Calculated properties

When Co4FeO8Zn [R3m] is calculated with MACE-MPA-0 (machine-learned potential), the Voigt–Reuss–Hill shear modulus is 57.61 GPa, the modulus of elasticity (Hill average) is 150.8 GPa, the largest normal-mode wavenumber at the simulation cell's Brillouin-zone center is 584.1 cm^-1, the enthalpy of mixing ΔH_mix from the F-43m end members Fe5ZnO8 and Co5ZnO8 is 2.678 meV per atom, the VRH Poisson's ratio is 0.309 and the polycrystalline longitudinal sound velocity is 6.134 km/s.